Relaxed structures from a DFT study of a free-standing 0.98 nm diameter [2-1-10] nanowire of Pd2Al3 (P-3m1); 20 atoms per repeat

They can include metastable forms, forms that only their symmetry keeps from distorting, and reference structures, such as a clean host or a free molecule. Many lattices were held, and may come from another functional.

A wire (12 Al and 8 Pd atoms), relaxed in PBEsol:
20
Lattice="4.2184 0 0 0 20.1 0 0 -10.05 17.4071" pbc="T F F"
Al 2.109 3.778 4.444
Pd 2.109 6.186 5.341
Pd 0 2.539 5.529
Al 2.109 1.407 5.841
Al 0 5.032 5.826
Al 2.109 8.489 6.446
Pd 0 7.362 6.917
Pd 2.109 3.788 7.053
Al 2.109 6.124 7.886
Al 0 2.726 8.012
Al 0 7.324 9.395
Al 2.109 3.926 9.521
Pd 2.109 6.263 10.354
Pd 0 2.688 10.49
Al 2.109 1.561 10.961
Al 0 5.018 11.581
Al 2.109 8.643 11.566
Pd 0 7.511 11.878
Pd 2.109 3.864 12.066
Al 2.109 6.272 12.963

A wire (12 Al and 8 Pd atoms), relaxed in r2SCAN:
20
Lattice="4.2184 0 0 0 20.1 0 0 -10.05 17.4071" pbc="T F F"
Al 2.109 3.781 4.452
Pd 2.109 6.19 5.312
Pd 0 2.513 5.552
Al 2.109 1.393 5.778
Al 0 5.034 5.806
Al 2.109 8.505 6.431
Pd 0 7.382 6.905
Pd 2.109 3.788 7.067
Al 2.109 6.137 7.869
Al 0 2.736 8.029
Al 0 7.314 9.378
Al 2.109 3.913 9.538
Pd 2.109 6.262 10.341
Pd 0 2.668 10.501
Al 2.109 1.545 10.976
Al 0 5.016 11.601
Al 2.109 8.657 11.629
Pd 0 7.537 11.855
Pd 2.109 3.86 12.095
Al 2.109 6.269 12.956
